Calculated properties

At the r²SCAN level, LiPtAl2 in Fm-3m shows a calculated density of 7.69 g/cm^3, an energy relative to competing phases of -12 meV/atom, a crystal binding energy relative to isolated atoms of 4.50 eV/atom and an electronic density of states at the Fermi level N(E_F) of 0.23 per eV per atom.